Calculated properties

NiPd₄Au₆ (C2/m, No. 12), double counting: fixed, bands: r2scan, kelvin: 600
functional: r2SCAN+DMFT at 600 K with a fixed double counting, paramagnetic
paramagnetic DMFT band gap: 0.0 eV
maximum persistent local magnetic moment along one axis in the paramagnetic state (DMFT): 0.69 μ_B
max. local √⟨m_z²⟩ (DMFT): 1.02 μ_B

defect chalcopyrite ZnAl₂Se₄ (1 2 1)
functional: DFT (r2SCAN)
γ_surf: 0.61 J/m²

SiCO₄ (0 0 1) (I4̄, No. 82)
functional: DFT (r2SCAN)
remark: may be polar
γ_surf: 0.96 J/m²

Mn2Sn3Si4 (I4/mmm)
functional: DFT (r2SCAN)
V/N: 17.5 Å³/atom

MnCu₂ (Pbcm, No. 57), compare: mixture
functional: DFT (LDA)
V_0 (LDA): 10.59 Å³/atom
formation energy in the local density approximation: 0.129 eV per atom
highest LDA on-site magnetic moment: 0.00 μ_B

Mo3C2P (P-6m2)
functional: DFT (r2SCAN)
formation energy per atom: -0.23 eV per atom

AcAs (Fm3̄m, No. 225)
functional: r2SCAN+rVV10, harmonic
r2SCAN frequency of the lowest optical mode at Γ (negative values denote imaginary frequencies): 108 cm-1
largest vibrational wavenumber at the Brillouin-zone centre (r2SCAN, LO shift omitted): 108 cm-1
minimum r2SCAN phonon frequency at cell-doubling zone-boundary points (negative if imaginary): 63 cm-1
largest imaginary phonon frequency (r2SCAN, given as negative, 0 if none): 0 cm-1
maximum phonon frequency (r2SCAN): 167 cm-1
first moment of the normalized r2SCAN phonon density of states: 107 cm-1

Mn₄PdPt₃ (2 1 3) (I4/mmm, No. 139)
functional: DFT (r2SCAN)
γ_surf: 1.97 J/m²

HfTi₂O₆ (P2₁/c, No. 14)
functional: r2SCAN+rVV10
formation energy per atom: -3.52 eV per atom

Li₄SnTe₄ (Cmcm, No. 63)
functional: HSEsol
V/N: 28.8 Å³/atom

SrCoAs2O7 (P21/c)
functional: r2SCAN+U
formation energy per atom: -1.92 eV per atom

klockmannite CuSe
functional: r2SCAN+rVV10
formation energy per atom: -0.17 eV per atom
measured: formation enthalpy -39.5 kJ/mol (α, 298.15 K, direct synthesis calorimetry)